With PET-OMat-S (machine-learned potential), we obtain for orthorhombic lanthanum ruthenium iron silicide La$_2$RuFeSi$_4$ (space group Amm2) a lowest optical phonon frequency at Γ (imaginary shown as negative) of 99.16 1/cm.

Calculations on orthorhombic Al1 As1 O4 (space group Cmcm) with SevenNet-l3i5 (machine-learned potential) yield a lowest optical phonon frequency at Γ (imaginary shown as negative) of 157.3 1/cm.

Calculations on hexagonal Mo$_3$Pt$_2$ intermetallic (space group P6$_3$/mmc) with SevenNet-0 (machine-learned potential) yield a lowest optical phonon frequency at Γ (imaginary shown as negative) of 44.34 1/cm.

Calculations on trigonal Hg5 S2 Te4 Zn1 (space group P3m1) with DFT-r2SCAN yield a lowest optical phonon frequency at Γ (imaginary shown as negative) of 13.17 1/cm.

Calculations on tetragonal Ge1 O4 Si1 (space group I4$_1$md) (under biaxial strain of -3% in the (001) plane) with DFT-r2SCAN yield a lowest optical phonon frequency at Γ (imaginary shown as negative) of 188.1 1/cm, a ⟨ε$_∞$⟩ of 3.568, a mean long-wavelength refractive index of 1.889 and a birefringence n$_∥$ − n$_⊥$ relative to the optic axis of 0.089.

Calculations on hexagonal Y$_3$Ni$_2$Au$_3$ intermetallic (space group P$\bar{6}$2m) with MACE-MPA-0 (machine-learned potential) yield a lowest optical phonon frequency at Γ (imaginary shown as negative) of 69.66 1/cm.

Calculations on rhombohedral Ge3 N8 Si3 (space group R3) (under biaxial strain of -0.75% in the (0001) plane) with DFT-PBEsol yield a lowest optical phonon frequency at Γ (imaginary shown as negative) of 169.8 1/cm, a ⟨ε$_∞$⟩ of 5.159, a mean long-wavelength refractive index of 2.271 and a birefringence n$_∥$ − n$_⊥$ relative to the optic axis of 0.024.

With SevenNet-0 (machine-learned potential), we obtain for monoclinic lead bismuth niobium oxide Pb$_2$BiNbO$_6$ (space group C2/m) a lowest optical phonon frequency at Γ (imaginary shown as negative) of -71.18 1/cm.

With MACE-MPA-0 (machine-learned potential), we obtain for trigonal Al2 Ba2 Se9 Sn1 Sr1 (space group P$\bar{3}$m1) a lowest optical phonon frequency at Γ (imaginary shown as negative) of -61.90 1/cm.

With PET-MAD-S 1.6 (machine-learned potential), we obtain for NaTaF6 (space group P42/mcm) a lowest optical phonon frequency at Γ (imaginary shown as negative) of 29.70 1/cm.

Calculations on tetragonal Ga4 Ge1 Pb4 S12 (space group P$\bar{4}$2$_1$c) with DFT-r2SCAN yield a lowest optical phonon frequency at Γ (imaginary shown as negative) of 28.96 1/cm.

Calculations on trigonal silver iridium sulfide AgIrS$_2$ (space group P$\bar{3}$m1) with HISS yield a lowest optical phonon frequency at Γ (imaginary shown as negative) of -26.21 1/cm.

Calculations on hexagonal strontium palladium phosphide SrPdP (space group P6$_3$/mmc) with MACE-MPA-0 (machine-learned potential) yield a lowest optical phonon frequency at Γ (imaginary shown as negative) of 66.07 1/cm.

With DFT-PBEsol, we obtain for monoclinic MgAg$_5$ intermetallic (space group C2/m) a lowest optical phonon frequency at Γ (imaginary shown as negative) of 86.56 1/cm.

Calculations on hexagonal Al1 C2 Ge1 Nb4 (space group P$\bar{6}$m2) with DFT-PBEsol yield a lowest optical phonon frequency at Γ (imaginary shown as negative) of 91.67 1/cm.

Calculations on orthorhombic cesium gold arsenide Cs$_2$AuAs (space group Cmcm) with PBEsol+D3(BJ) (remark: doubtful: it relaxed to a cell whose proportions differ from the given one's by over 8%) yield a lowest optical phonon frequency at Γ (imaginary shown as negative) of 47.29 1/cm.